crystal	space group	theory	heat of formation [eV per atom]
AuO(OH)	P-1	r²SCAN	-0.46
La2Mn3ZnGe4	P-4m2	r²SCAN	-0.63